DFT results

formula & symmetry & theory & volume per atom [Å³ per atom] \\
\hline
HfZrNb4 & F-43m & r2SCAN meta-GGA & 20.0 \\